Computed values

Calculations on strontium aluminosilicate (#15) with r²SCAN yield a highest longitudinal-optic (LO) polar mode frequency of 1139 cm⁻¹.
Calculations on La2ZrSe5 (#62) with r²SCAN and r²SCAN+rVV10 yield a highest longitudinal-optic (LO) polar mode frequency of 249 cm⁻¹.
With r²SCAN, we obtain for PrB2O4Cl (#2) a highest longitudinal-optic (LO) polar mode frequency of 1574 cm⁻¹.
Calculations on painite (CaAl9ZrO15(BO3)) with r²SCAN yield a highest longitudinal-optic (LO) polar mode frequency of 1355 cm⁻¹.
Calculations on RbV(HPO3)2 (Cmc21) with r²SCAN+U and HSE06 yield a highest longitudinal-optic (LO) polar mode frequency of 2556 cm⁻¹.
With r²SCAN+U and HSE06, we obtain for BaV(PO4)2 (#12) a highest longitudinal-optic (LO) polar mode frequency of 1176 cm⁻¹.
With r²SCAN and r²SCAN+rVV10, we obtain for CaInBr3 (#63) a highest longitudinal-optic (LO) polar mode frequency of 248 cm⁻¹.
With r²SCAN, we obtain for gallium niobate (#12) a highest longitudinal-optic (LO) polar mode frequency of 1018 cm⁻¹.
Calculations on anticotunnite sodium sulfide with r²SCAN yield a highest longitudinal-optic (LO) polar mode frequency of 316 cm⁻¹.
Calculations on lead hexafluorozirconate (#67) with r²SCAN (remark: has imaginary modes) yield a highest longitudinal-optic (LO) polar mode frequency of 596 cm⁻¹.
Calculations on potassium iodate (#161) with r²SCAN yield a highest longitudinal-optic (LO) polar mode frequency of 812 cm⁻¹.
With r²SCAN, we obtain for Sr4Zr4O11 (#1) a highest longitudinal-optic (LO) polar mode frequency of 782 cm⁻¹.
Measurements on Ga0.5In0.5As (alloy, F-43m) find a zone-centre LO phonon of 33.8 meV (film, 300 K, GaAs-like mode, infrared reflection). With r²SCAN and r²SCAN+rVV10, we obtain for CuAu-I ordered InGaAs2 (P-4m2) a highest longitudinal-optic (LO) polar mode frequency of 265 cm⁻¹.
With r²SCAN+U and HSE06, we obtain for BaMn2O3 (Immm) a highest longitudinal-optic (LO) polar mode frequency of 581 cm⁻¹.
Calculations on BaCu(CO3)F2 (#57) with r²SCAN and HSE06 yield a highest longitudinal-optic (LO) polar mode frequency of 1584 cm⁻¹.
Calculations on Ba3CrZr2O9 (C2/m) with r²SCAN+U and HSE06 yield a highest longitudinal-optic (LO) polar mode frequency of 791 cm⁻¹.